According to DFT (PBE), TiSiC2 [P3m1] (+1% uniaxial strain along [0001], other dimensions held) has a ΔE vs. the undeformed cell of 0.819 meV/atom and a stress along the uniaxial loading direction (positive for tension) of 2.260 GPa. At the PET-OMat-S (machine-learned potential) level, Si6C4SnGe [P1] (+1% biaxial strain in the (001) plane) shows a ΔE vs. the undeformed cell of 2.193 meV/atom and an average in-plane stress (tensile positive) of 2.558 GPa. According to GFN1-xTB (tight binding), Ga₃AlN₄ (gallium aluminum nitride) [Pm, no. 6] (under +3% shear between [010] and [001]) has a ΔE vs. the undeformed cell of 1.960 meV/atom and a tangential stress of 1.633 GPa. According to DFT (PBE), Fe₂GaSb (iron gallium antimonide) [P2₁, no. 4] (-2.4% biaxial strain in (001), no Poisson relaxation) (remark: doubtful) has a ΔE vs. the undeformed cell of 15.52 meV/atom. At the CHGNet 0.3.0 (machine-learned potential) level, VNbO4 [Cmmm] (+3% biaxial strain in the (010) plane, other dimensions held) shows a ΔE vs. the undeformed cell of 31.37 meV/atom and an average in-plane stress (tensile positive) of 14.20 GPa. According to PET-MAD-S 1.6+D3(BJ) (machine-learned potential), indium phosphide (-2% strain applied along the [111] axis) has a ΔE vs. the undeformed cell of 3.146 meV/atom and a stress along the uniaxial loading direction (positive for tension) of -2.010 GPa. According to r2SCAN meta-GGA, SnSi3 [Pmn21] (+3.6% shear strain between [010] and [100]) has a ΔE vs. the undeformed cell of 3.750 meV/atom and a tangential stress of 1.430 GPa. According to r²SCAN+D3(BJ), Hf₄ZrSe₁₀ (hafnium zirconium selenide) [P3̄m1, no. 164] (-1.6% biaxial strain parallel to (0001)) has a ΔE vs. the undeformed cell of 6.337 meV/atom and an average in-plane stress (tensile positive) of -2.513 GPa.